First-principles data

Formula & Symmetry & Case & Functional & Result & measured \\
\hline
AlGaNP & Pm & 3 + 3 superlattice & PBE & density of states N(E) averaged over approximately EF ± 0.4 eV 0.072 states/eV per atom & - \\
diamond-cubic Ge & No. 227 & - & GFN1-xTB (tight binding) & density of states N(E) averaged over approximately EF ± 0.4 eV 0.063 states/eV per atom & - \\
ordered TiSi0.75Ge0.25 & No. 47 & - & PBE & density of states N(E) averaged over approximately EF ± 0.4 eV 0.615 states/eV per atom & - \\
CuLiAg2Ti4 & No. 99 & (1,1) superlattice & PW91 & density of states N(E) averaged over approximately EF ± 0.4 eV 0.619 states/eV per atom & - \\
ZrN & No. 194 & - & RPBE & density of states N(E) averaged over approximately EF ± 0.4 eV 0.277 states/eV per atom & - \\
CuZnMg2O4 & No. 187 & (2,2) superlattice & PBEsol & density of states N(E) averaged over approximately EF ± 0.4 eV 0.240 states/eV per atom; spin polarization near the Fermi level 0.69 %; maximum local spin moment 0.040 μ_B & - \\
ordered Hf0.5Ti0.5N & No. 12 & - & r²SCAN+rVV10 & density of states N(E) averaged over approximately EF ± 0.4 eV 0.387 states/eV per atom & - \\
ordered W0.75Mo0.25 & No. 10 & - & r²SCAN & density of states N(E) averaged over approximately EF ± 0.4 eV 0.462 states/eV per atom & - \\
WNb & No. 221 & (1,1) superlattice & PW91 & density of states N(E) averaged over approximately EF ± 0.4 eV 0.665 states/eV per atom & - \\
WAs & No. 186 & - & PBE & density of states N(E) averaged over approximately EF ± 0.4 eV 0.954 states/eV per atom & - \\
AlMgIr2Y2 & No. 51 & (1,1) superlattice & PBE & density of states N(E) averaged over approximately EF ± 0.4 eV 0.637 states/eV per atom & - \\
Ta & No. 229 & - & PBEsol & density of states N(E) averaged over approximately EF ± 0.4 eV 1.274 states/eV per atom; isotropically averaged Drude plasma energy 9.090 eV; bulk resistivity × MFP, directional mean 4.134 10⁻¹⁶ Ω m² & plasma energy 6.2 eV \\